Computed values

transition-state theory on optB88-vdW//r2SCAN+rVV10 gives tricarbonyl(trimethylenemethane)ruthenium adsorbed on a full inhibitor layer of 1,3-dimethylimidazol-2-ylidene (bound by IMe + H* → C5H9N2*; 0.7 per nm²) on amorphous SiO₂ film surface with an areal OH density of 4.1/nm² (A = 1.45 nm² per cell) (remark: not checked against measurements; one patch of a glass that a learned potential made; the slab has a lower form; with estimated vibrations) an Arrhenius desorption activation energy of the intact molecule at 250 °C of 0.79 eV, a 150 °C rate constant for desorption as the intact molecule, as log10(k/s⁻¹) of 8.2, a 250 °C rate constant for desorption as the intact molecule, as log10(k/s⁻¹) of 10.0 and a 350 °C rate constant for desorption as the intact molecule, as log10(k/s⁻¹) of 11.2.
transition-state theory on r2SCAN+rVV10 predicts that TiCl4 adsorbed on a full inhibitor layer of acetic acid (bound by AcOH + NH2* → C2H3O2* + NH3; 4.3 per nm²), less one molecule per cell, on amorphous Si3N4 with 4.3 NH2 and 4.3 NH per nm² (1.16 nm² cell) (remark: not checked against measurements; one patch of a glass that a learned potential made; the slab has a lower form; with estimated vibrations) has an Arrhenius desorption activation energy of the intact molecule at 250 °C of 1.46 eV, a log10 of the pre-exponential for desorption of the adsorbed molecule without reaction, in s⁻¹, at 250 °C of 17.4, a 150 °C rate constant for desorption as the intact molecule, as log10(k/s⁻¹) of 0.0, a 250 °C rate constant for desorption as the intact molecule, as log10(k/s⁻¹) of 3.3 and a 350 °C rate constant for desorption as the intact molecule, as log10(k/s⁻¹) of 5.6.